{"formula": "acac adsorbed on Al-terminated RuAl(100) precovered with 7.4 Al per nm²", "case": "1.61 nm² cell, acac: acetylacetonate", "xc": "RPBE//rev-vdW-DF2", "remark": "the same calculation in rev-vdW-DF2 missed its lab check on clean surfaces; the clean surface's cell may differ in width", "change in adsorbate binding energy from the clean surface (positive = weakened, negative = strengthened) [eV]": -0.07}
{"formula": "SiH3CH3 on silicon-terminated tetragonal MoSi2(112) with a pre-existing C6H6 coverage of 1.8 per nm²", "case": "simulation cell of 1.65 nm² in the surface plane", "xc": "RPBE//rev-vdW-DF2", "remark": "the same calculation in rev-vdW-DF2 missed its lab check on clean surfaces; the clean surface's cell may differ in width", "change in adsorbate binding energy from the clean surface (positive = weakened, negative = strengthened) [eV]": 0.01}
{"formula": "HCHO on Cp-precovered Rh(111) (1.9 Cp/nm²)", "case": "simulation cell of 1.57 nm² in the surface plane", "xc": "rev-vdW-DF2", "remark": "this method missed its lab check on clean surfaces; the clean surface's cell may differ in width", "change in adsorbate binding energy from the clean surface (positive = weakened, negative = strengthened) [eV]": 0.00}
{"formula": "atomic I adsorbed on Si-terminated CoSi2(111) precovered with 2.7 Me-amd per nm²", "case": "1.49 nm² cell, Me-amd: N,N'-dimethylacetamidinate", "xc": "optB88-vdW//rev-vdW-DF2", "remark": "the same calculation in rev-vdW-DF2 missed its lab check on clean surfaces; the layer rearranges into a lower form than its reference; the layer has a lower arrangement that the search missed; the clean surface's cell may differ in width", "change in adsorbate binding energy from the clean surface (positive = weakened, negative = strengthened) [eV]": -0.41}